Calculated properties

Task: estimate the DFT (r2SCAN) result for Hf6ON (space group P-31c).
Answer: average imaginary part of the interband relative permittivity (800–2500 nm) 32

Task: estimate the DFT (r2SCAN) result for Mn2FeNi (space group I-4m2).
Answer: average imaginary part of the interband relative permittivity (800–2500 nm) 29

Q: What does DFT (r2SCAN) give for BaIr2Al2 (space group P4/nmm)?
A: The average imaginary part of the interband relative permittivity (800–2500 nm) is 26.

Task: estimate the DFT (r2SCAN) result for Pd4Pt3Cu2 (space group C2/m).
Answer: average imaginary part of the interband relative permittivity (800–2500 nm) 77

Task: estimate the DFT (r2SCAN) result for NbVCr (space group Imma).
Answer: average imaginary part of the interband relative permittivity (800–2500 nm) 38

Task: estimate the DFT (r2SCAN) result for Sc3IrIn3Ge2 (space group P-62m).
Answer: average imaginary part of the interband relative permittivity (800–2500 nm) 13

Task: estimate the DFT (r2SCAN) result for MoPt2Ag (space group P4/mmm).
Answer: average imaginary part of the interband relative permittivity (800–2500 nm) 53

Q: What does DFT (r2SCAN) give for Sr2Zn3AlSi4 (space group P-4m2)?
A: The average imaginary part of the interband relative permittivity (800–2500 nm) is 15.